Q: What does HSE06 give for FeSbO4 (I41md, No. 109)?
A: The calculated E_gap is 2.8 eV.